Calculated properties

Crystal & Symmetry & System & Functional & Remark & Result \\
\hline
cubic CsSnBr3 & Pm-3m & -0.5% biaxial strain in the (110) plane & DFT-PBEsol & - & energy relative to the unstrained cell 0.264 meV/atom; mean in-plane stress, positive in tension -0.184 GPa \\
InAlAsBi & Pmm2 & -3% biaxial strain in the (100) plane & PBEsol+D3 & - & energy relative to the unstrained cell 16.18 meV/atom; mean in-plane stress, positive in tension -2.896 GPa \\
M'-YTaO4 & P2/c & -0.8% uniaxial strain along [100] & MACE-MPA-0+D3(BJ) (machine-learned potential) & - & energy relative to the unstrained cell 0.571 meV/atom; uniaxial stress, positive in tension -1.842 GPa \\
Ba$_{2}$ZrTiO$_{6}$ & Pmm2 & under biaxial strain of -1.5% in the (001) plane & AM05 & doubtful: it includes the strain energy of another functional's geometry & energy relative to the unstrained cell -1.813 meV/atom \\
InGa$_{3}$SeS$_{3}$ & P3m1 & -1% uniaxial deformation along [0001] & optB88-vdW & - & energy relative to the unstrained cell 0.295 meV/atom; uniaxial stress, positive in tension -0.395 GPa \\
CaSrTi$_{2}$O$_{6}$ & Pmm2 & +2.25% uniaxial deformation along [100] & rigid-ion Morse (force field) & doubtful & energy relative to the unstrained cell 3.275 meV/atom; uniaxial stress, positive in tension 3.859 GPa \\
NaInO2 & R-3m & +1% uniaxial strain along [11-20] & MACE-MPA-0 (machine-learned potential) & - & energy relative to the unstrained cell 0.654 meV/atom; uniaxial stress, positive in tension 1.604 GPa \\
Mn$_{2}$Ir$_{4}$HgGe & R$\bar{3}$m & under biaxial strain of +3% in the (0001) plane & PET-OMat-S (machine-learned potential) & - & energy relative to the unstrained cell 27.20 meV/atom; mean in-plane stress, positive in tension 9.430 GPa \\
Sr2TiRuO6 & P4/mmm & +2.4% biaxial strain in the (001) plane & PET-OMat-S (machine-learned potential) & - & energy relative to the unstrained cell 13.35 meV/atom; mean in-plane stress, positive in tension 6.940 GPa \\
BiSbTe$_{3}$ & - & sheet, isotropic in-plane strain of +3% & DFT-r2SCAN & - & energy relative to the unstrained cell 13.55 meV/atom; mean in-plane stress, positive in tension 2.091 N/m \\
Li$_{5}$AgO$_{2}$S & P4/mmm & -1.5% uniaxial deformation along [100] & MACE-MPA-0 (machine-learned potential) & - & energy relative to the unstrained cell 0.804 meV/atom; uniaxial stress, positive in tension -1.240 GPa \\
1T-HfS2 & P-3m1 & -2% uniaxial strain along [1-100] & MACE-MPA-0+D3(BJ) (machine-learned potential) & - & energy relative to the unstrained cell 3.939 meV/atom; uniaxial stress, positive in tension -2.914 GPa \\
Ca$_{2}$H$_{2}$ClBr & P4mm & (001) in-plane biaxial strain of -3%, no out-of-plane cell relaxation & optB88-vdW & - & energy relative to the unstrained cell 12.48 meV/atom; mean in-plane stress, positive in tension -3.984 GPa \\
InGaN2 & P-4m2 & +3% uniaxial strain along [001] & SevenNet-l3i5 (machine-learned potential) & - & energy relative to the unstrained cell 4.223 meV/atom; uniaxial stress, positive in tension 3.406 GPa \\
AlB$_{3}$P$_{4}$ & P$\bar{4}$3m & uniaxial [111] strain of +4.5%, laterally clamped & MACE-MPA-0 (machine-learned potential) & - & energy relative to the unstrained cell 16.28 meV/atom; uniaxial stress, positive in tension 8.277 GPa \\
Ge7Sn & P3m1 & +3% biaxial strain in the (0001) plane, other dimensions held & PET-OMAD-S (machine-learned potential) & - & energy relative to the unstrained cell 18.03 meV/atom; mean in-plane stress, positive in tension 3.666 GPa \\
BaSnS$_{2}$ & P2$_{1}$/c & +1% uniaxial deformation along [010] & MACE-MPA-0 (machine-learned potential) & - & energy relative to the unstrained cell 0.304 meV/atom; uniaxial stress, positive in tension 0.317 GPa \\
Ag2CoSn & P4/nmm & +2.4% shear strain between [001] and [110] & PET-OMAD-S (machine-learned potential) & - & energy relative to the unstrained cell 1.080 meV/atom; shear stress 0.892 GPa \\
Sc$_{3}$Al$_{2}$N$_{5}$ & R$\bar{3}$m & (11$\bar{2}$0) in-plane biaxial strain of +2%, no out-of-plane cell relaxation & SevenNet-0 (machine-learned potential) & - & energy relative to the unstrained cell 13.84 meV/atom; mean in-plane stress, positive in tension 10.30 GPa \\
GeTi$_{3}$O$_{8}$ & P312 & -3% uniaxial deformation along [0001] & PET-OMat-S+D3(BJ) (machine-learned potential) & - & energy relative to the unstrained cell 4.348 meV/atom; uniaxial stress, positive in tension -2.034 GPa \\
Sr$_{3}$TiRuO$_{7}$ & I4mm & (110) in-plane biaxial strain of -4.5%, no out-of-plane cell relaxation & SevenNet-l3i5 (machine-learned potential) & - & energy relative to the unstrained cell 61.86 meV/atom; mean in-plane stress, positive in tension -18.72 GPa \\
WGeSi & Cmcm & +1.6% uniaxial deformation along [100] & PET-OMAD-S (machine-learned potential) & - & energy relative to the unstrained cell 4.312 meV/atom; uniaxial stress, positive in tension 6.014 GPa \\
BaFe$_{2}$PbO$_{6}$ & P4/mmm & under biaxial strain of -1.6% in the (001) plane & DFT-PBEsol & doubtful & energy relative to the unstrained cell 5.591 meV/atom \\
wurtzite ZnSe & P63mc & +3% biaxial strain in the (0001) plane & PBEsol+D3 & - & energy relative to the unstrained cell 15.84 meV/atom; mean in-plane stress, positive in tension 3.479 GPa \\
Sb$_{4}$SeTe$_{5}$ & P1 & (100) in-plane biaxial strain of +3%, no out-of-plane cell relaxation & PBE+D3(BJ) & doubtful: it relaxed to a cell whose proportions differ from the given one's by over 8% & energy relative to the unstrained cell 13.40 meV/atom; mean in-plane stress, positive in tension 2.095 GPa \\
TaWN$_{2}$ & P$\bar{6}$m2 & under biaxial strain of -2.25% in the (10$\bar{1}$0) plane & PET-MAD-S 1.6 (machine-learned potential) & - & energy relative to the unstrained cell 20.29 meV/atom; mean in-plane stress, positive in tension -14.29 GPa \\
HfMoN$_{2}$ & P$\bar{3}$m1 & under biaxial strain of +3% in the (0001) plane & PET-OMat-S (machine-learned potential) & - & energy relative to the unstrained cell 20.12 meV/atom; mean in-plane stress, positive in tension 9.268 GPa \\
In2GaAs3 & I-4m2 & +3% biaxial strain in the (001) plane & revTPSS & - & energy relative to the unstrained cell 10.21 meV/atom; mean in-plane stress, positive in tension 2.081 GPa \\
h-boron nitride & P6$_{3}$/mmc & uniaxial [1$\bar{1}$00] strain of -3%, laterally clamped & vdW-DF-C09 & - & energy relative to the unstrained cell 23.73 meV/atom; uniaxial stress, positive in tension -29.99 GPa \\
SiGe & Cm & under biaxial strain of +3.6% in the (001) plane & Tersoff (force field) & - & energy relative to the unstrained cell 27.48 meV/atom; mean in-plane stress, positive in tension 5.481 GPa \\
GeSi5 & I-4m2 & -1% biaxial strain in the (110) plane & DFT-PBEsol & - & energy relative to the unstrained cell 2.138 meV/atom; mean in-plane stress, positive in tension -1.674 GPa \\
Li$_{2}$HCl & R$\bar{3}$m & uniaxial [1$\bar{1}$00] strain of +3%, laterally clamped & DFT-PBEsol & - & energy relative to the unstrained cell 2.260 meV/atom; uniaxial stress, positive in tension 1.827 GPa \\